Simulation summary

- Co<sub>2</sub>PdPtNi<sub>5</sub> (Cm): r2SCAN net magnetic moment 0.93 μB per atom
- Mn<sub>2</sub>AuC (11-20) (R-3m), t<sub>film</sub> = 5.8 Å: PBEsol net magnetic moment 1.24 μB per atom
- Mn<sub>3</sub>CdGe<sub>2</sub> (P6/mmm): HSE06 net magnetic moment 1.86 μB per atom
- Fe<sub>2</sub>Ge (I4/mmm): r2SCAN net magnetic moment 1.76 μB per atom
- CrTe<sub>2</sub>I (C2/m), ultrathin sheet, 2 monolayers: r2SCAN+rVV10 net magnetic moment 0.75 μB per atom
- MnFe<sub>2</sub>Co (11-20) (P-6m2), t<sub>film</sub> = 7.3 Å: PBEsol (remark: doubtful) net magnetic moment 1.07 μB per atom
- Fe<sub>3</sub>Al<sub>4</sub> (C2/m): r2SCAN net magnetic moment 0.84 μB per atom
- CsCo<sub>2</sub>S<sub>2</sub> (101) (I4/mmm), t<sub>film</sub> = 3.6 Å: BLYP net magnetic moment 0.50 μB per atom
- Mn5Fe, (010) film, about 11 Å thick: PBEsol (remark: doubtful) net magnetic moment 0.47 μB per atom
- Fe<sub>2</sub>Co<sub>2</sub>Ge, film with its surfaces parallel to the (0001) planes, ca. 12 Å thick, in the ordered crystal's own setting: r2SCAN net magnetic moment 1.72 μB per atom
- Co<sub>4</sub>Ni (100) (C2/m), t<sub>film</sub> = 3.5 Å: PBEsol net magnetic moment 1.54 μB per atom
- Mn<sub>2</sub>Pd<sub>3</sub>Au<sub>6</sub> (C2/m): PBEsol+SOC net magnetic moment 0.77 μB per atom
- CoTiRhSe<sub>4</sub> (Cm): HSE06 net magnetic moment 0.29 μB per atom
- HfVS<sub>2</sub>Se<sub>2</sub> (Cm), ultrathin sheet, 1 monolayer: r2SCAN+D3(BJ) net magnetic moment 0.19 μB per atom
- EuRu<sub>2</sub>As<sub>2</sub>, film with its surfaces parallel to the (101) planes, ≈8 Å thick, As → Sb substitution at the outermost As sites: PBEsol+SOC net magnetic moment 1.36 μB per atom
- SrAgCrTe3 (P21/m), (001) surface, 9.4 Å film: HSE06 net magnetic moment 0.50 μB per atom
- UAsS (100) (P4/nmm), t<sub>film</sub> = 7.6 Å: LDA net magnetic moment 0.63 μB per atom
- IrCo<sub>2</sub> (001) (C2/m), t<sub>film</sub> = 5.8 Å: PBEsol net magnetic moment 1.31 μB per atom
- Ni<sub>2</sub>MnGa (I4/mmm): MS0 net magnetic moment 1.12 μB per atom [expt.: Ni2MnGa (Fm-3m): saturation moment per atom = 1.05 μB]
- YbRu2Si2, (100) film, about 8 Å thick, with Fe for the outermost Ru: r2SCAN (remark: 4f moments left out) net magnetic moment 0.50 μB per atom
- Ti<sub>5</sub>In, film with its surfaces parallel to the (010) planes, ≈12 Å thick, Ti → Sc substitution at the outermost Ti sites: r2SCAN net magnetic moment 0.64 μB per atom
- MnFeB<sub>2</sub> (010) (Amm2), t<sub>film</sub> = 8.7 Å: HSE06 net magnetic moment 1.37 μB per atom
- Mn<sub>2</sub>Co<sub>4</sub>AlSn (C2/m): LDA net magnetic moment 1.13 μB per atom
- FeIr2Rh (Pmm2): optB88-vdW (remark: not the ground state) net magnetic moment 0.60 μB per atom